DFT results

| formula | space group | case | functional | result |
|---|---|---|---|---|
| KMgBiBr6 | No. 149 | - | AM05 | calculated smallest direct gap 3.369 eV |
| Al7NP6 | I-4m2 | on the lattice of Ga7NP6 | DD-r2SCANH | calculated smallest direct gap 2.495 eV |
| ScAlO3 | No. 161 | - | DFT-HSE06 | calculated smallest direct gap 6.814 eV; hole mass (harmonic mean over directions) 1.032 m_e |
| GaAl2Sb3 | No. 157 | - | HLE17 | calculated smallest direct gap 0.714 eV |